DFT results

HSE gives the complex formed by a Sn atom occupying a Ga lattice site and a Ca atom occupying a Ga lattice site in β-Ga2O3 [C2/m] (charge +1, spin 1/2, on the Ga site with 6 O at a mean 2.00 Å and the Ga site with 6 O at a mean 2.00 Å, about C1 symmetry, nucleus: Ga with 6 O at 1.93 to 2.06 Å, 2.06 Å from the atom with the most spin) a quadrupole coupling eQVzz/h of ⁶⁹Ga of 14.5 MHz, a field-gradient asymmetry η of 0.72, a net spin on the atom (in its Voronoi cell) of -0.005 electrons, a net s spin on the atom (in its PAW sphere) of -0.003 electrons and a net p spin on the atom (in its PAW sphere) of -0.005 electrons.

DD-PBE0 on HSE06 geometries gives the complex formed by an O monovacancy and a Zn-on-Ga antisite defect in monoclinic InGaZnO4 [P2/m] (Ga and Zn ordered in rows, charge 0, spin 1/2, on the O site with 2 Ga and 2 Zn at a mean 1.99 Å, about Cs symmetry, nucleus: Ga with 5 O at 1.86 to 2.17 Å, 3.35 Å from the atom with the most spin, mean of 2 alike) (remark: this charge is never the stable one) a quadrupole coupling eQVzz/h of ⁶⁹Ga of 10.6 MHz and a net spin on the atom (in its Voronoi cell) of 0.002 electrons.